Mn2EuAsN (Cmcm, #63) by PBEsol with Hubbard-I f levels -> computed electronic gap Eg in the Hubbard-I treatment, where it is closed or a 4f state defines it 0.00 eV